Q: What does B2GP-PLYP-D3(BJ)//ωB97X-D3(BJ) give for the reaction TiCl2(NH2)(g) + e⁻ → TiCl(NH2)⁻(g) + Cl(g) (remark: not checked against measurements; spin-contaminated)?
A: The thermochemical threshold Eth(0 K) is 4.18 eV.

Q: What does r2SCAN give for a Zn atom (neighbours O at 1.98, 2.03, 2.04 and 2.14 Å; H at 1.71 Å; nearest metal Ga at 2.84 Å; 1.71 Å from the defect) at interstitial H (charge -1; as H on metal; nearest metals Zn at 1.7 Å, Ga at 1.8 Å, Zn at 2.7 Å, Ga at 2.9 Å and Zn at 3.0 Å) in amorphous InGaZnO4 (remark: not checked against measurements; a learned potential made the glass; usually not the lowest form at this charge; without the cell's charged background, about 0.2 eV higher per unit of positive charge; with the core hole its sign may differ)?
A: The initial-state Zn 1s core-level shift (CLS) from the mean Zn binding energy in the defect-free film is 0.17 eV and the Zn 1s BE shift (initial state only, same atom, defective minus pristine) is -0.14 eV.

Task: estimate the r²SCAN+rVV10 result for a Cl atom (bonded to Hf; one of 2 alike) of intact adsorbed HfCl4 on HfO2(-111) (monoclinic, hydroxylated, 2.3 terminal OH nm⁻² + 2.3 bridging OH nm⁻²) (coverage 0.76 per nm²) (remark: partly dissociated, with a bond stretched by over 18%; at best metastable, as a reacted form is lower; a bond of the surface opens).
Answer: bond distance R(Cl–Hf) 2.37 Å and height relative to the topmost heavy atom of the surface before adsorption 2.0 Å

Q: What does HSE06 on r²SCAN geometries give for an In atom (bonded to 5 O at 2.04 to 2.42 Å) in In-Ga-Zn oxide (amorphous, 2:1:1 metal atomic ratio) (defect-free, quenched sample 6) (remark: such values missed their lab check, which had only other elements; a learned potential made the glass)?
A: The ¹¹⁵In quadrupolar coupling constant C_Q is 254 MHz.

Task: estimate the r²SCAN-D4//ωB97X-D3(BJ) result for the dissociative attachment process e + BH(NH3) → H⁻ + B(NH3) in the gas phase (remark: not checked against measurements; a ground state's spin is unsure).
Answer: thermochemical threshold Eth(0 K) 3.02 eV

Q: What does ωB97M(2)//PBE0-D3(BJ) give for the gas-phase reaction BMe2(NEtMe) → BMe2(NHMe) + C2H4 (remark: not checked against measurements)?
A: The molar enthalpy of reaction, Δ_rH_m, at 298 K is 76.3 kJ/mol.

Q: What does ωB97M-V/SMD//B3LYP-D4 with 12 explicit outer waters plus a DLPNO-CCSD(T) correction found without them give for the aqueous equilibrium [Y(H2O)8]³⁺ + C3H2O4²⁻ ⇌ [Y(C3H2O4)(H2O)5]⁺ + 3 H2O (ligand, in any protonation state: malonate) (remark: the same calculation in ωB97M-V/SMD missed its lab check; the method's mean absolute error on like measurements is 2.3 log units)?
A: The log K for binding at 25 °C is 10.3.

Task: estimate the RPBE ΔSCF on r²SCAN+rVV10 geometries result for a C atom (bonded to 2 H, N and C) of intact adsorbed HNEtMe on bare NiSi(010), in the setting Pnma, whose b is the shortest axis (coverage 0.89 per nm²) (remark: its lab check passed, but had no case like this; the thin slab distorts; the surface is metastable, as it has a lower form).
Answer: C 1s BE (vs. EF, one-point calibration to experiment) 286.34 eV

Q: What does transition-state theory on r²SCAN+rVV10 give for the reaction O-H* + SiMe2(C2H4CF3)(NMe2) → O-SiMe2(C2H4CF3)* + HNMe2 (SiMe2(C2H4CF3)(NMe2) = (dimethylamino)dimethyl(3,3,3-trifluoropropyl)silane) on amorphous SiO2 with 4.1 OH per nm² (1.45 nm² cell, gas at 10 Pa) (remark: this method missed its lab check on sticking probabilities; one patch of a glass that a learned potential made; the saddle may be that of another motion; the slab has a lower form)?
A: The Arrhenius parameter Ea for the rate constant from the adsorbed state at 250 °C is 0.58 eV, the log10 of the prefactor of the reaction from the adsorbed state in s⁻¹ at 250 °C is 11.7, the log10 k_fwd (k_fwd in s⁻¹, adsorbed reactant) at 250 °C is 6.0, the log10 of the rate constant of the reverse reaction in s⁻¹ at 250 °C is 0.8 and the log10 of the reaction probability per impingement at T = 250 °C is -3.1.

Q: What does RPBE on rescaled r²SCAN geometries give for an additional H atom in a-Ta36Si14N50 (in one cell, at the highest saddle of the easiest endless path, with nearby atoms Si 1.55, Ta 1.79, N 2.06 Å away, without zero-point energy) (remark: not checked against measurements; a cell of the glass isn't fully settled; for H in metallic glasses such barriers are mostly above the measured ones; a learned potential made the glass)?
A: The activation energy for permeation per atom relative to H2 gas is 1.14 eV and the diffusion energy barrier is 1.12 eV.

Task: estimate the r²SCAN-D4//PBE0-D3(BJ) result for the gas-phase reaction [Cu(Me-amd)]2 → 2 Cu(Me-amd) (Me-amd: N,N'-dimethylacetamidinato) (remark: not checked against measurements).
Answer: dissociation enthalpy at 298 K 461.8 kJ/mol

Q: What does ωB97M-V/SMD//B3LYP-D4 with no outer waters give for [Pb(C3H2O4)(H2O)3] dissolved in water (distorted seesaw, singlet, ligand bound by 1 carboxyl O; ligand, in any protonation state: malonate)?
A: The Wiberg bond order between lead and the coordinated carboxyl oxygen is 0.36, the lowest Pb–O(H2O) WBI is 0.22 and the highest WBI among the Pb–H2O bonds is 0.29.

Task: estimate the HSE06 result for LaHg3 [P63/mmc] (r2SCAN structure).
Answer: product of bulk resistivity and electron mean free path for current along a, with constant mean free path 16.7 ×10⁻¹⁶ Ω m², c-axis ρ₀λ figure of merit in the constant-mean-free-path approximation 15.8 ×10⁻¹⁶ Ω m² and ρ×λ figure of merit (constant mean free path, from the isotropic average of the conductivity tensor) 16.4 ×10⁻¹⁶ Ω m²

Task: estimate the ωB97M-V/SMD//B3LYP-D4 with 12 explicit outer waters result for the ligand exchange reaction [Fe(H2O)6]²⁺ + C6H5N3 → [Fe(C6H5N3)(H2O)5]²⁺ + H2O in water (ligand, in any protonation state: benzotriazole) (remark: this method missed its lab check; the method's mean absolute error on like measurements is 1.8 log units).
Answer: log K for binding at 25 °C 0.7 and standard free energy of reaction (ΔG°_r, 25 °C) -4.1 kJ/mol

Q: What does HSE06 give for interstitial O near the interface of SiO2 on Si(110) (0.3 Å into the Si from interface 1, bonded to 3 Si at charge +2, bonded to 2 Si at charge 0, Fermi level at the VBM of Si, against O2 molecules) (remark: one site in one model; its depth differs with its charge; not checked against measurements)?
A: The formation energy, charge state +2 is -2.60 eV and the formation energy, charge state +1 is -2.45 eV.

Task: estimate the r²SCAN ΔSCF result for an O atom (neighbours In at 2.14 Å (which has 5 O), In at 2.19 Å (5 O), In at 2.24 Å (6 O), In at 2.28 Å (6 O)) in non-crystalline In-Zn oxide of metal composition In:Zn = 2:1 (defect-free, quenched sample 1) (remark: not checked against measurements; a learned potential made the glass).
Answer: O 1s chemical shift in binding energy, referenced to the average of all O sites in the defect-free film 0.07 eV

Task: estimate the PBEsol result for rutile TiO2 with 1 Si for Ti in 8 formula units ((110) film at 0% biaxial strain, space group C2/m, the ideal rutile cell's axes a ≤ b) (remark: the same calculation in PBEsol on the r2SCAN+rVV10 structure missed its lab check; for one orientation of the dopants).
Answer: electronic dielectric constant along a 6.61, ion-clamped dielectric constant along b 6.61 and optical permittivity ε∞ along c 7.98

Task: estimate the harmonic transition-state theory on optB88-vdW//rev-vdW-DF2 result for the surface reaction CH3C(CH2)NCHCNC(a) → CH3C(CH2)NCHC(a) + CN(a) over Ni-terminated Ni2Si(100) (δ phase, axes b < a < c) (remark: the same calculation in rev-vdW-DF2 missed its lab check on barriers).
Answer: log10 k_fwd (s⁻¹) at 200 °C 4.9, log10 k_fwd (s⁻¹) at 300 °C 6.4 and log10 k_fwd (s⁻¹) at 400 °C 7.4

Q: What does HSE06 give for arsenic substituting for a threefold-coordinated silicon atom bonded to three nitrogen atoms close to the interface of SiO2 on Si3N4 (2.0 Å into the amorphous Si3N4 from interface 1) (remark: one site in one model; the defect moves or rebonds away from this site)?
A: The total spin magnetic moment (q = -2) is 0.00 μ_B, the nearest-neighbor distance of the As atom, to N, charge state -2 is 1.857 Å and the IAO-based partial atomic charge on As at total charge -2 is 0.67 e.

Q: What does TASK give for O vacancy with 2 added H atoms near the amorphous HfO2/amorphous In2O3 interface (0.6 Å into the amorphous In2O3 from interface 1) (remark: one site in one model; a metastable level in HSE06; the glass itself may hold the carrier; the passivant doesn't stay bonded at the defect; the same calculation in HSE06 missed its lab check)?
A: The defect level (+3/+2) above EV of a-In2O3 is 0.51 eV.

Task: estimate the RPBE + harmonic transition-state theory on rescaled rev-vdW-DF2 geometries and vibrations result for inward hopping of H atoms at the stepped (321) facet of Mo (1.8 H atoms/nm², from its most stable site up to 2.15 Å deep to that 2.15 to 4.3 Å deep, no tunneling).
Answer: log₁₀[k(200 °C)/s⁻¹] 11.1, log₁₀[k(300 °C)/s⁻¹] 11.5 and log₁₀[k(400 °C)/s⁻¹] 11.8

Task: estimate the LAK ΔSCF on r²SCAN geometries result for a Zn atom (neighbours O at 2.03, 2.06, 2.14 and 2.16 Å; H at 1.64 Å; nearest metal Zn at 2.62 Å; 1.64 Å from the defect) at interstitial H (charge -1; as H on metal; nearest metals Zn at 1.6 Å, Zn at 1.7 Å, Zn at 2.7 Å, Zn at 2.7 Å and Zn at 2.8 Å) in non-crystalline In-Zn oxide of metal composition In:Zn = 1:5 (remark: not checked against measurements; a learned potential made the glass; usually not the lowest form at this charge; without the cell's charged background, about 0.2 eV higher per unit of positive charge).
Answer: Zn 2p chemical shift in binding energy, referenced to the average of all Zn sites in the defect-free film 0.16 eV

Q: What does r²SCAN ΔSCF on r²SCAN+rVV10 geometries give for an O atom (in CO; bonded to C; one of 2 alike) of the adsorbed product of the step W(CO)5* → W(CO)4* + CO* (earlier: W(CO)6 dissociates at its bond to CO) on Ir(111) (clean surface) (coverage 0.98 per nm²) (remark: its lab check passed, but had no case like this; the product may have lower forms)?
A: The O 1s BE (vs. EF, one-point calibration to experiment) is 532.07 eV.

Q: What does transition-state theory on r²SCAN+rVV10 give for the reaction [C2H3O2]* + TiCl4 → Cl* + [C2H3O2]TiCl3* at a full inhibitor layer of acetic acid (bound by AcOH → C2H3O2* + ½ H2; 5.6 per nm²) on bare TiN(100) (1.78 nm² cell, gas at 10 Pa) (remark: not checked against measurements; an unconfirmed saddle; with estimated vibrations)?
A: The log10 of the rate constant of the reverse reaction in s⁻¹ at 250 °C is 11.4.

Q: What does LDA give for polar orthorhombic (Pca21) Hf0.25Zr0.75O2 with uncompensated vacancies on 3.12% of the O sites (stress-free, one quasi-random Zr24Hf8O62 cell, uniform polarization reversal with the polar and spacer layers swapping roles) (remark: not checked against measurements; an electronic state is unsure)?
A: The relative energy of the reversed state (initial state = 0, dopants not redistributed) is 11.5 meV per formula unit and the Ps along c (ΔP/2) is 58.0 μC/cm².

Task: estimate the RPBE on rescaled r²SCAN geometries result for platinum silicide (PtSi) [Pnma] (remark: not checked against measurements).
Answer: bulk ballistic G/A along [001] (T = 300 K) 0.384 ×10¹⁵ S/m²

Task: estimate the ωB97M-V//ωB97X-D3(BJ) result for the gas-phase dissociation NsBu2⁺ (rearranged) → CH3CH2CH(CH3)NC(CH3)CH2CH3⁺ + H (parent molecule: di-sec-butylaminyl radical) (remark: not checked against measurements).
Answer: reaction energy for dissociation at 0 K 4.69 eV

Q: What does HSE06 give for interstitial H near the Si3N4/Al0.25Ga0.75N interfaces on both polar faces (1.2 Å into the Al0.25Ga0.75N from interface 1, the metal face, (0001), of Al0.25Ga0.75N against Si3N4, bonded to 1 N at charge +1, bonded to 2 Al + 1 Ga at charge -1) (remark: one site in one model; shallow levels aren't counted; its depth differs with its charge)?
A: The equilibrium charge state with EF = E_VBM of Al0.25Ga0.75N is 1 e and the favored charge state under n-type-limit conditions, EF = EC of Al0.25Ga0.75N is -1 e.

Q: What does r²SCAN+rVV10//rev-vdW-DF2 give for HCl on the (111) surface of rhodium precovered with 7.9 CO species per nm² (1.01 nm² cell) (remark: the same calculation in rev-vdW-DF2 missed its lab check on clean surfaces; the slab's lower magnetic state isn't used)?
A: The E_ads (negative if bound) is -0.46 eV and the shift in adsorption energy vs. the clean surface (positive if weaker) is -0.01 eV.

Task: estimate the DD-PBE0 on HSE06 geometries result for an oxygen interstitial adjacent to an oxygen interstitial in HZO (HfZrO4) [Pc] (polar orthorhombic phase, Hf and Zr in alternate (001) planes, charge -1, spin 1/2, about C1 symmetry, nucleus: Zr with 9 O at 2.04 to 2.82 Å, 2.1 Å from the atom with the most spin) (remark: this charge is never the stable one; the isotropic part lacks core polarization).
Answer: Zr-91 spin-dipolar hyperfine constant A_dip (A∥ = A_iso + 2A_dip) -0.85 MHz

Q: What does transition-state theory on ωB97M(2)//ωB97M-V give for the gas-phase reaction W(NtBu)2(OtBu)2 → W(NtBu)2(OH)(OtBu) + Me2C=CH2 (remark: not checked against measurements)?
A: The log10 of the high-pressure-limit rate constant in s⁻¹ at 200 °C is -10.9, the log10 of the high-pressure-limit rate constant in s⁻¹ at 300 °C is -6.5 and the log10 of the high-pressure-limit rate constant in s⁻¹ at 400 °C is -3.4.

Task: estimate the r²SCAN+rVV10 result for H⁺ bonded to N at the 180° (10-10) domain wall in wurtzite GaN (the zigzag inversion boundary IDB*, charge +1, one defect per 99 Å² of wall, wall moving held flat) (remark: not checked against measurements).
Answer: domain-wall motion barrier without the defect, for the same wall area 3.439 eV